First-principles data

We ran DFT (r2SCAN) on the MnV10(001) surface (No. 12) (9.7 Å thick) and found that its mean nearest-neighbor separation is 2.372 Å, its film thickness (nucleus to nucleus) is 8.678 Å and its minimum nearest-neighbour distance is 2.136 Å.
We ran hybrid DFT (HSE06) on the SnMgK2Te4(100) surface (No. 121) (8.6 Å thick) and found that its mean nearest-neighbor separation is 2.976 Å, its film thickness (nucleus to nucleus) is 7.524 Å and its minimum nearest-neighbour distance is 2.748 Å.
We ran DFT (r2SCAN) on the Zn2Ba3P4(010) surface (No. 12) (8.6 Å thick) and found that its mean nearest-neighbor separation is 2.562 Å, its film thickness (nucleus to nucleus) is 6.595 Å and its minimum nearest-neighbour distance is 2.174 Å.
We ran DFT (r2SCAN) on the Hf6Si2P(10-10) surface (No. 189) (18.6 Å thick) and found that its mean nearest-neighbor separation is 2.701 Å, its film thickness (nucleus to nucleus) is 17.13 Å and its minimum nearest-neighbour distance is 2.600 Å.